| compound | symmetry | theory | lowest optical phonon at the zone centre (negative if imaginary) [cm⁻¹] | electron-phonon coupling constant λ | electrons' mean free path at 300 K [nm] |
|---|---|---|---|---|---|
| Nb5 Sn1 | Cmmm | PBEsol | 89.27 | 0.658 | 3.083 |